r²SCAN+rVV10 gives C12H9BBr6MoN4O2 (space group P-1) a Mo–C nearest-neighbor distance of 1.92 Å. r²SCAN predicts that Mg3Au4Al2 (space group #12) has an Au–Al nearest-neighbor distance of 2.51 Å and a Mg–Au nearest-neighbor distance of 2.79 Å. r²SCAN predicts that Co2AlB2 (space group #65) has a nearest-neighbour B–B distance of 1.77 Å, a Co–B nearest-neighbor distance of 2.10 Å and an Al–B nearest-neighbor distance of 2.32 Å. r²SCAN gives BaAg2CuF8 (space group #82) a Cu–F nearest-neighbor distance of 1.90 Å, an Ag–F nearest-neighbor distance of 1.94 Å and a Ba–F nearest-neighbor distance of 2.67 Å. r²SCAN gives AgZn2In (space group #8) a nearest-neighbour Zn–Zn distance of 2.69 Å, an Ag–Zn nearest-neighbor distance of 2.70 Å and a Zn–In nearest-neighbor distance of 2.73 Å. r²SCAN+rVV10 gives C11H15BF2 (space group #2) a C–H nearest-neighbor distance of 1.09 Å, a B–F nearest-neighbor distance of 1.33 Å and a nearest-neighbour C–C distance of 1.40 Å. r²SCAN gives Ta2RhPd (space group I4/mmm) a Ta–Pd nearest-neighbor distance of 2.81 Å and a Ta–Rh nearest-neighbor distance of 2.81 Å. r²SCAN+rVV10 gives PdRuCl6 (space group #12) a Ru–Cl nearest-neighbor distance of 2.26 Å and a Pd–Cl nearest-neighbor distance of 2.32 Å. r²SCAN predicts that Y2ZrAs3 (space group #139) has a Zr–As nearest-neighbor distance of 2.76 Å and an Y–As nearest-neighbor distance of 2.84 Å. r²SCAN+U gives Mn3Ti3Te2O16 (space group #8) a Ti–O nearest-neighbor distance of 1.88 Å, a Te–O nearest-neighbor distance of 1.89 Å and a Mn–O nearest-neighbor distance of 1.90 Å. r²SCAN+rVV10 predicts that C2H15MgNO11S (space group #2) has a H–O nearest-neighbor distance of 0.97 Å, a N–H nearest-neighbor distance of 1.03 Å, a H–C nearest-neighbor distance of 1.09 Å, a C–O nearest-neighbor distance of 1.24 Å, an O–S nearest-neighbor distance of 1.48 Å and a Mg–O nearest-neighbor distance of 2.04 Å. r²SCAN+U+rVV10 gives CsCu2TcCl8 (space group #12) a Cu–Cl nearest-neighbor distance of 2.15 Å, a Tc–Cl nearest-neighbor distance of 2.36 Å and a Cs–Cl nearest-neighbor distance of 3.50 Å. r²SCAN predicts that FeGe3 (space group #2) has a Fe–Ge nearest-neighbor distance of 2.39 Å. r²SCAN+U+rVV10 gives Mg3VI8 (space group #166) a V–I nearest-neighbor distance of 2.88 Å and a Mg–I nearest-neighbor distance of 2.92 Å. r²SCAN+U gives MnWO3 (space group #148) a W–O nearest-neighbor distance of 2.05 Å and a Mn–O nearest-neighbor distance of 2.08 Å. r²SCAN gives SrMgGe2O6 (space group C2/c) a Ge–O nearest-neighbor distance of 1.72 Å, a Mg–O nearest-neighbor distance of 1.92 Å and a Sr–O nearest-neighbor distance of 2.44 Å. r²SCAN gives HfTiIn2 (space group P4/mmm) a Hf–Ti nearest-neighbor distance of 3.05 Å and a nearest-neighbour In–In distance of 3.05 Å. r²SCAN gives Ca4Zn (space group #114) a Ca–Zn nearest-neighbor distance of 3.14 Å. r²SCAN predicts that V2Cr4Si5 (space group #72) has a Cr–Si nearest-neighbor distance of 2.30 Å, a nearest-neighbour Cr–Cr distance of 2.36 Å, a nearest-neighbour Si–Si distance of 2.36 Å and a V–Si nearest-neighbor distance of 2.48 Å. r²SCAN predicts that Na3Cr2ZrS6 (space group #12) has a Cr–S nearest-neighbor distance of 2.46 Å, a Zr–S nearest-neighbor distance of 2.55 Å and a Na–S nearest-neighbor distance of 2.79 Å. r²SCAN predicts that PdRhGeO6 (space group #102) has a Ge–O nearest-neighbor distance of 1.88 Å, a Rh–O nearest-neighbor distance of 1.94 Å and a Pd–O nearest-neighbor distance of 1.97 Å. r²SCAN predicts that Sr2Ir3AuGa4 (space group P-4m2) has an Ir–Ga nearest-neighbor distance of 2.50 Å, an Au–Ga nearest-neighbor distance of 2.57 Å and a Sr–Ga nearest-neighbor distance of 3.29 Å. r²SCAN gives YFe6Ge6 (space group #63) a Fe–Ge nearest-neighbor distance of 2.48 Å, a nearest-neighbour Ge–Ge distance of 2.51 Å and an Y–Ge nearest-neighbor distance of 2.83 Å. r²SCAN+rVV10 gives PbRhH2F8 (space group #12) a H–F nearest-neighbor distance of 0.99 Å, a Rh–F nearest-neighbor distance of 1.90 Å and a Pb–F nearest-neighbor distance of 2.46 Å. r²SCAN+U gives Na3Fe(AsO4)(BO3) (space group P21/m) a B–O nearest-neighbor distance of 1.34 Å, an As–O nearest-neighbor distance of 1.68 Å, a Fe–O nearest-neighbor distance of 1.98 Å and a Na–O nearest-neighbor distance of 2.23 Å. r²SCAN gives CuHgPO4 (space group #12) a P–O nearest-neighbor distance of 1.53 Å, a Cu–O nearest-neighbor distance of 1.92 Å and a Hg–O nearest-neighbor distance of 2.35 Å. r²SCAN predicts that Nb12MoIn3 (space group #47) has a nearest-neighbour Nb–Nb distance of 2.49 Å, a Nb–Mo nearest-neighbor distance of 2.87 Å and a Nb–In nearest-neighbor distance of 2.95 Å. r²SCAN+U+rVV10 predicts that RbNaMnCl6 (space group #149) has a Mn–Cl nearest-neighbor distance of 2.29 Å, a Na–Cl nearest-neighbor distance of 2.74 Å and a Rb–Cl nearest-neighbor distance of 3.23 Å. r²SCAN+rVV10 gives C12H13N3S (space group #2) a C–H nearest-neighbor distance of 1.08 Å, a nearest-neighbour N–N distance of 1.30 Å, a nearest-neighbour C–C distance of 1.35 Å, a C–N nearest-neighbor distance of 1.35 Å and a C–S nearest-neighbor distance of 1.75 Å. r²SCAN gives Sc5NbCo6 (space group Immm) a Nb–Co nearest-neighbor distance of 2.61 Å and a Sc–Co nearest-neighbor distance of 2.68 Å. r²SCAN predicts that YRu2Zn2B (space group #123) has a Ru–B nearest-neighbor distance of 2.09 Å, a nearest-neighbour Zn–Zn distance of 2.42 Å and an Y–B nearest-neighbor distance of 2.65 Å. r²SCAN predicts that Pa2UO7 (space group #166) has a Pa–O nearest-neighbor distance of 2.09 Å and a U–O nearest-neighbor distance of 2.31 Å.